scalar-relativistic MP2 predicts that a two-atom system of uncharged Ar and Ag in free space (energy: CM frame, scattering: classical, potential: repulsive part, state: lowest found) (remark: not checked against measurements) has a momentum-transfer cross section (at 100 eV) of 4.02 Å², a momentum-transfer cross section (at 300 eV) of 2.45 Å², a momentum-transfer cross section (at 1000 eV) of 1.32 Å² and a momentum-transfer cross section (at 3000 eV) of 0.648 Å².

scalar-relativistic PBE0 predicts that an isolated neutral Cr–Cr atom pair (energy: CM frame, scattering: classical, potential: repulsive part, state: lowest found) (remark: not checked against measurements) has a momentum-transfer cross section (at 100 eV) of 2.73 Å², a momentum-transfer cross section (at 300 eV) of 1.74 Å², a momentum-transfer cross section (at 1000 eV) of 0.985 Å² and a momentum-transfer cross section (at 3000 eV) of 0.499 Å².

scalar-relativistic CCSD(T) predicts that a two-atom system of uncharged Be and Ga in free space (energy: CM frame, scattering: classical, potential: repulsive part, state: lowest found) (remark: not checked against measurements) has a momentum-transfer cross section (at 100 eV) of 1.87 Å², a momentum-transfer cross section (at 300 eV) of 0.982 Å², a momentum-transfer cross section (at 1000 eV) of 0.410 Å² and a momentum-transfer cross section (at 3000 eV) of 0.160 Å².

scalar-relativistic ωB97M-V gives a two-atom system of uncharged Co and Tc in free space (energy: CM frame, scattering: classical, potential: repulsive part, state: lowest found) (remark: not checked against measurements) a momentum-transfer cross section (at 100 eV) of 3.61 Å², a momentum-transfer cross section (at 300 eV) of 2.36 Å², a momentum-transfer cross section (at 1000 eV) of 1.36 Å² and a momentum-transfer cross section (at 3000 eV) of 0.733 Å².